Relaxed structures from a DFT study of interstitial O near the interface of amorphous Al2O3 on amorphous InGaZn4O7

They can include metastable forms and reference structures, such as a clean host or a free molecule. Learned potentials proposed many of the starting structures, and made any amorphous part.

A periodic cell (Al104Ga22In22O311Zn88), relaxed in HSE06:
547
Lattice="11 11 0 -11 11 0 0 0 25.5228" pbc="T T T"
Zn 3.569 4.388 0.038
Al -7.376 12.347 0.032
Al 3.624 12.348 0.037
Zn 3.576 15.391 0.039
Zn 0.562 1.34 0.186
O -2.433 7.763 0.161
Zn 0.562 12.339 0.2
O -5.486 14.868 0.163
O 5.524 14.887 0.162
O -2.424 18.767 0.174
Al -0.305 4.587 0.326
Al -0.298 15.585 0.332
Zn 2.24 6.989 0.374
Zn -0.478 7.909 0.421
Zn -5.903 8.636 0.361
Zn 5.097 8.64 0.371
Zn 2.248 17.979 0.363
Zn -0.47 18.908 0.427
Ga -4.353 11.499 0.497
Ga 6.651 11.502 0.497
O -3.993 9.73 0.559
O 7.013 9.734 0.567
In -3.419 5.828 0.658
In -3.41 16.829 0.667
O -7.791 8.844 0.767
O 3.209 8.849 0.768
O 3.002 5.615 1.417
O -4.985 7.204 1.409
O 6.02 7.206 1.416
Zn -2.376 13.291 1.417
Zn 8.626 13.293 1.418
O 3.003 16.615 1.42
O -7.037 12.854 1.691
O 3.962 12.866 1.693
O -0.559 1.552 1.823
O -0.563 12.555 1.832
O -3.222 3.98 2.052
O -0.124 4.479 2.108
O 0.878 7.606 2.083
In -3.248 8.456 2.099
In 7.756 8.455 2.106
O -4.128 12.36 2.102
O 6.875 12.363 2.102
O -3.225 14.979 2.058
O -0.122 15.48 2.115
O 0.877 18.605 2.089
In -5.277 14.194 2.261
In 5.726 14.198 2.258
Zn -6.532 6.53 2.373
Zn 4.469 6.523 2.371
O -2.345 6.587 2.533
O -2.34 17.585 2.546
Zn 1.368 5.703 2.563
Zn -8.625 8.905 2.61
Zn 2.372 8.918 2.611
Zn 1.37 16.704 2.567
Zn -0.259 10.896 2.813
Zn 10.731 10.896 2.798
O -1.461 9.366 2.936
O -1.454 20.36 2.941
O -9.31 10.686 3.036
O 1.69 10.696 3.013
Zn 0.34 2.794 3.148
Ga -7.937 11.962 3.053
Ga 3.059 11.965 3.05
Zn 0.338 13.796 3.156
O 4.875 4.874 3.302
O 4.873 15.878 3.296
Zn -0.505 7.703 3.527
Zn -0.501 18.699 3.536
In -2.06 4.828 3.627
O -7.2 7.917 3.618
O 3.804 7.92 3.605
O -4.044 9.583 3.623
O 6.966 9.586 3.626
In -2.06 15.824 3.636
O 2.184 2.453 3.788
O 4.407 11.023 3.844
O 2.181 13.454 3.795
O -6.593 11.015 3.852
Zn -4.688 11.644 3.856
Zn 6.31 11.65 3.856
O 1.965 5.471 4.433
Zn -5.709 8.945 4.445
Zn 5.297 8.941 4.429
O -5.452 13.541 4.362
O 5.555 13.552 4.352
O 1.961 16.469 4.441
In 3.437 3.864 4.633
Ga -2.365 10.007 4.581
Ga 8.646 10.01 4.585
In 3.442 14.863 4.624
O -0.792 3.392 4.675
O -0.789 14.401 4.685
Zn -5.251 5.717 4.825
O -0.737 11.162 4.784
O 10.281 11.158 4.78
Zn -5.239 16.714 4.828
O 0.915 8.38 4.853
O 0.926 19.379 4.86
O -1.035 6.297 4.996
O -1.037 17.308 5.017
Zn 2.605 7.332 5.057
Zn 2.612 18.317 5.077
Zn -9.984 10.322 5.212
O -3.423 5.024 5.266
Zn 0.963 10.313 5.301
O 7.683 11.429 5.346
O -3.416 16.015 5.28
O -3.333 11.414 5.362
O -4.67 7.368 5.553
O 6.348 7.365 5.551
In 0.387 4.83 5.714
O -2.086 8.61 5.746
Zn -6.726 11.475 5.738
Zn 4.255 11.452 5.736
In 0.388 15.84 5.732
O -2.074 19.627 5.769
Ga -2.896 6.857 5.895
Zn -1.587 12.552 5.931
Zn 9.42 12.551 5.924
Ga -2.878 17.864 5.9
O -6.357 15.64 6.08
O 4.633 15.644 6.077
O -5.904 9.743 6.21
O 5.12 9.746 6.182
O -8.583 11.231 6.207
O 2.41 11.232 6.23
In -4.555 14.22 6.182
In 6.445 14.224 6.176
In -0.279 7.921 6.577
In -0.26 18.941 6.589
O 1.811 3.59 6.651
O 1.804 14.604 6.677
O 3.244 7.763 6.822
O 3.239 18.739 6.849
Zn -4.353 10.789 6.932
Zn 6.646 10.813 6.905
Zn 1.514 1.666 7.027
O -5.616 12.456 7.039
O 5.38 12.46 7.014
Zn 1.528 12.683 7.038
O -2.819 13.46 7.145
O 8.188 13.467 7.135
Zn -5.673 8.128 7.234
Zn 5.324 8.145 7.225
O 0.553 6.162 7.391
O 0.674 9.532 7.401
O 0.557 17.169 7.42
Zn -8.227 9.598 7.453
Zn 2.726 9.584 7.497
O 0.737 20.48 7.473
O -0.302 1.472 7.589
O -0.299 12.507 7.586
O -2.279 6.896 7.706
O -2.273 17.912 7.724
Zn 4.687 5.123 7.965
Zn 4.667 16.116 7.964
Zn 2.336 6.773 8.18
O -4.748 15.05 8.192
O 6.239 15.046 8.18
Zn 2.322 17.806 8.243
O 6.764 9.648 8.44
Zn -1.3 2.86 8.546
Ga 1.958 3.852 8.507
O -5.426 6.756 8.54
O 5.59 6.768 8.533
O -4.195 9.627 8.468
Zn -1.314 13.876 8.547
Ga 1.959 14.857 8.53
Zn 0.011 10.864 8.631
Zn -6.775 12.198 8.586
Zn 4.243 12.208 8.57
Zn 0.023 21.831 8.641
Zn -3.72 5.635 8.846
Zn -4.024 13.364 8.8
Zn 6.99 13.377 8.796
Zn -3.694 16.641 8.821
Zn -0.789 5.72 8.918
O -7.161 10.311 8.933
O 3.841 10.328 8.924
O -8.461 13.133 8.878
O 2.571 13.153 8.897
Zn -0.756 16.733 8.956
O 3.102 5.151 9.087
In 8.323 8.518 9.139
O 3.107 16.139 9.122
In -2.611 8.489 9.17
O -2.238 4.466 9.339
O -2.219 15.485 9.35
O 0.375 4.046 9.377
O 0.389 15.024 9.43
O 2.2 7.913 9.671
O 9.495 10.13 9.697
O -1.506 10.17 9.706
O -5.333 12.418 9.943
O 5.683 12.412 9.938
O 2.355 18.753 9.868
Zn -5.285 10.236 10.077
Zn 5.677 10.228 10.07
O 8.551 13.036 10.065
O -2.457 13.062 10.079
O -0.677 7.213 10.162
O -9.841 10.959 10.25
O 1.171 11.018 10.224
O -0.55 18.128 10.275
O -3.496 7.093 10.421
Zn -5.491 7.296 10.398
Zn 5.537 7.267 10.406
O -3.465 18.092 10.409
In -8.159 9.627 10.698
In 2.835 9.643 10.687
Ga -2.459 11.397 10.836
Ga 8.524 11.366 10.809
Ga 0.992 7.361 10.906
In -8.899 12.706 10.96
In 2.153 12.721 10.975
Ga -2.588 3.682 11.095
Ga -2.594 14.696 11.107
Ga 1.085 18.277 11.072
Zn 3.436 5.117 11.22
O 4.715 8.819 11.227
Zn 3.466 16.113 11.229
O -6.245 8.865 11.255
O 7.148 10.35 11.35
O 6.589 14.911 11.338
Zn 0.415 4.413 11.374
Zn -0.207 10.055 11.376
O -3.857 10.44 11.401
Ga -5.633 13.494 11.393
Ga 5.406 13.476 11.399
O -7.34 14.185 11.441
O -4.411 14.895 11.389
Zn 0.397 15.415 11.391
Zn -0.227 21.002 11.416
O 3.706 14.191 11.514
Zn -2.027 17.949 11.731
O -1.409 4.952 11.829
Zn -2.059 6.953 11.75
O 3.457 11.323 11.838
O 1.659 5.901 11.851
O 4.93 6.134 11.942
O -6.069 6.156 11.948
O -7.573 11.334 11.851
O -1.412 15.938 11.856
O 0.566 2.601 12.015
O 1.157 8.843 11.987
O 1.703 16.78 12.057
O 1.183 19.826 12.052
O 9.689 11.374 12.212
O -1.223 11.453 12.181
O 0.739 13.675 12.166
O -1.631 8.663 12.634
O -1.607 19.619 12.676
O -2.603 2.614 12.835
Zn -4.549 5.297 12.771
Zn -4.563 16.29 12.815
O -2.529 13.645 12.888
Zn 4.7 7.838 12.979
Zn -6.264 7.857 12.986
Zn -3.271 9.598 13.03
Zn 7.768 9.609 13.024
Ga -0.869 1.971 13.103
O 5.617 12.629 13.141
O -5.38 12.651 13.149
Ga -0.799 12.997 13.128
Al -6.873 11.504 13.421
Al 4.106 11.53 13.434
O -3.019 6.23 13.611
Zn -0.002 8.616 13.646
O -3.02 17.226 13.632
O 1.889 4.269 13.69
Zn 0.018 19.564 13.695
Zn -1.377 5.219 13.788
O 2.943 7.546 13.844
Zn -1.346 16.286 13.809
Al 1.884 6.112 13.935
O 3.014 18.529 13.889
Al 2.011 17.069 14.031
O -4.652 8.331 14.121
O 6.304 8.3 14.129
Ga -3.834 13.42 14.131
Ga 7.109 13.424 14.118
Zn 4.309 14.248 14.082
Zn 1.546 2.425 14.238
O 3.191 4.625 14.244
O 0.135 6.7 14.169
Zn 1.574 13.691 14.158
Zn -6.548 14.104 14.231
O 2.733 15.432 14.239
O 0.228 17.659 14.246
O 0.17 1.119 14.329
O 3.189 12.658 14.315
O 6.183 15.068 14.34
O -0.665 3.604 14.425
O -6.765 9.97 14.351
O 4.211 9.977 14.351
O 0.198 12.249 14.422
O -7.759 12.612 14.375
O -0.47 14.736 14.406
O -4.751 15.06 14.405
O 7.209 10.606 14.626
O -3.792 10.653 14.625
O 1.223 9.621 14.836
Al 2.836 8.905 14.942
O 1.239 20.59 14.87
Al -3.424 7.309 14.974
Al -8.138 8.902 14.964
Al -3.44 18.314 14.983
Al 5.778 9.737 15.262
Al -5.201 9.759 15.27
Al -10.645 10.962 15.563
Al 0.368 11.002 15.559
O -1.944 7.814 15.848
O -3.177 12.886 15.791
O 7.797 12.873 15.767
O 1.75 5.937 15.852
O -1.971 18.836 15.852
Al 0.142 6.716 15.997
O -1.283 10.415 15.967
O 9.711 10.419 15.999
Al -2.869 11.175 16
Al 8.114 11.165 15.994
O 4.356 16.691 16.018
O 1.838 17.012 15.998
Al -0.236 3.783 16.088
O 4.389 5.729 16.095
Al -0.23 14.781 16.12
Al -5.067 15.782 16.113
Al 5.9 15.77 16.058
Al 0.207 17.706 16.067
O 1.54 3.279 16.209
Al 2.978 4.519 16.195
O -4.17 6.368 16.239
O 4.597 14.244 16.167
O -6.377 14.268 16.247
Al 2.972 15.439 16.15
O 1.501 14.263 16.265
O -4.14 17.37 16.278
O -0.912 5.415 16.559
O -7.81 8.405 16.61
O 3.17 8.381 16.588
O -5.659 11.164 16.576
O 5.332 11.156 16.563
O -0.885 16.424 16.6
O -4.624 8.899 16.712
O 6.342 8.888 16.723
O -3.599 4.147 16.973
Al -1.258 8.955 16.972
O -10.058 11.592 17.004
O -3.585 15.152 17.028
Al -1.276 19.95 16.988
O 0.337 8.163 17.059
O 0.916 11.541 17.057
Al 4.847 12.779 17.114
O 0.328 19.181 17.087
O -1.114 2.876 17.248
Al -6.133 12.777 17.165
O -1.131 13.878 17.259
Al 3.514 17.49 17.411
Al 1.647 2.035 17.517
Al -2.459 5.371 17.526
Al 3.594 6.542 17.488
Al 1.626 13 17.53
Al -3.009 13.533 17.547
Al 7.977 13.535 17.517
Al -2.434 16.375 17.558
O -3.252 11.003 17.743
O 7.734 10.999 17.738
Al -4.576 7.454 17.801
Al 6.466 7.468 17.835
Al 1.912 8.644 17.83
Al 1.921 19.64 17.845
O 3.292 12.53 17.942
O 3.075 15.727 17.935
O 3.046 4.792 17.955
Al -4.907 10.24 17.991
Al 6.081 10.244 17.987
O -7.703 12.543 17.96
O -4.799 13.324 18.244
O 6.176 13.331 18.207
O -5.974 6.559 18.442
O 5.074 6.576 18.505
O -3.214 6.598 18.568
O -3.178 17.607 18.599
O 2.424 18.188 18.635
O 2.447 7.219 18.65
O -1.499 9.426 18.67
O -1.518 20.424 18.684
O -8.803 10.045 18.826
O 2.211 10.033 18.833
O 1.116 2.971 18.907
O 1.108 13.936 18.929
Al -0.79 3.08 19.087
O -1.825 4.578 19.081
O -5.009 8.817 19.086
O 6.024 8.831 19.108
O -2.185 12.893 19.099
O 8.802 12.897 19.075
Al -0.781 14.072 19.111
O -1.806 15.574 19.11
Al -2.046 11.133 19.247
Al 8.94 11.137 19.241
Al -7.675 11.33 19.249
Al 3.327 11.334 19.247
O -5.913 11.127 19.327
O 5.085 11.124 19.328
Al 2.522 4.204 19.507
Al 2.517 15.181 19.486
Al -5.234 14.103 19.743
Al 5.747 14.097 19.717
O -4.541 4.69 20.05
O 1.151 5.308 20.086
Al -2.808 5.623 20.143
Al -5.802 5.928 20.081
Al 5.222 5.928 20.137
Al -0.985 8.501 20.066
O -7.034 14.129 20.103
O 3.951 14.11 20.103
O -4.519 15.692 20.082
O 1.149 16.286 20.078
Al -0.987 19.502 20.078
O 0.741 8.409 20.154
Al -2.783 16.62 20.171
O 0.74 19.413 20.151
O -0.32 11.247 20.266
O 10.677 11.253 20.26
Al 2.04 17.95 20.341
Al 2.041 6.97 20.352
Al -9.822 10.147 20.424
Al 1.184 10.144 20.425
O -1.658 6.995 20.463
O -1.631 17.986 20.492
Al -5.947 8.637 20.575
Al 5.066 8.642 20.586
O -3.24 10.807 20.557
O 7.763 10.819 20.563
O 3.579 16.578 20.642
O 3.588 5.584 20.654
O -8.55 11.414 20.786
O 2.452 11.413 20.787
O -0.451 3.028 20.924
Al -4.891 11.343 20.863
Al 6.108 11.347 20.858
O -0.452 14.023 20.947
O -7.676 8.331 20.977
O 3.335 8.333 20.989
O 5.909 13.068 21.143
O -5.136 7.152 21.191
O 5.877 7.164 21.224
O -5.094 13.064 21.158
Al 0.577 4.359 21.422
Al 0.584 15.355 21.43
O -1.475 9.186 21.641
Al -0.249 1.43 21.661
O -5.695 9.984 21.659
O 5.312 9.991 21.666
Al -0.245 12.422 21.672
O -1.48 20.189 21.651
Al -6.743 13.637 21.848
Al 4.262 13.634 21.844
O 2.201 3.759 22.035
O -2.618 5.546 22.016
O 2.202 14.756 22.046
O -2.618 16.547 22.038
O 1.852 6.644 22.147
O 1.845 17.637 22.14
Al -1.966 7.294 22.185
Al -2.586 10.486 22.224
Al 8.415 10.496 22.229
Al -1.96 18.295 22.206
O -10.051 10.082 22.359
O 0.953 10.078 22.358
Al 3.292 5.335 22.518
O -1.758 12.127 22.522
O 9.244 12.137 22.523
Al 3.294 16.331 22.509
Al -8.648 11.321 22.579
Al 2.357 11.32 22.579
Al -8.01 8.063 22.746
Al 2.997 8.067 22.758
O -7.04 12.15 22.765
O 3.966 12.149 22.765
O -6.276 15.081 22.821
O 4.725 15.08 22.816
O 1.073 1.623 22.921
O 1.077 12.617 22.929
O -0.207 4.81 22.957
O -3.359 7.931 23.004
O 7.649 7.925 23.032
O -4.154 11.32 22.991
O 6.849 11.327 22.999
O -0.204 15.812 22.963
Al -5.015 7.212 23.081
Al 5.988 7.216 23.108
O -6.778 6.822 23.161
O 4.224 6.821 23.178
Al -2.04 4.588 23.339
O -0.554 7.491 23.263
Al -2.034 15.581 23.349
O -0.549 18.497 23.277
Al -0.376 9.306 23.366
Al -5.926 10.564 23.38
Al 5.077 10.571 23.385
O -3.434 14.377 23.405
O 7.564 14.382 23.399
Al -0.376 20.311 23.372
O -7.737 9.846 23.476
O 3.266 9.848 23.482
Al -3.093 12.656 23.547
Al 7.909 12.664 23.549
Al 0.831 6.358 23.653
Al 0.832 17.355 23.654
Al 1.649 3.266 23.765
Al 1.656 14.263 23.771
O -2.028 9.944 23.886
O 8.975 9.954 23.893
Al -4.949 15.211 24.01
Al 6.05 15.216 24.001
O 2.279 5.084 24.081
O -5.239 8.865 24.079
O 5.763 8.87 24.088
O 2.287 16.089 24.084
O -4.451 5.876 24.209
O 1.948 7.87 24.219
O -4.454 16.871 24.23
O 1.95 18.868 24.214
Al -3.294 8.89 24.544
Al 7.714 8.897 24.557
O -7.985 13.734 24.758
O 3.026 13.736 24.759
Al -8.872 9.572 24.995
Al 2.125 9.575 24.997
O 0.394 3.163 25.088
O -1.917 4.748 25.116
O 0.305 9.537 25.073
O -5.948 11.412 25.073
O 5.054 11.414 25.079
O 0.403 14.163 25.095
O -1.912 15.743 25.126
O 0.309 20.537 25.077
O -2.978 12.47 25.269
O 8.024 12.476 25.27
O 0.351 6.155 25.415
O 0.356 17.153 25.419
O -8.82 11.321 25.486
O 2.179 11.324 25.486
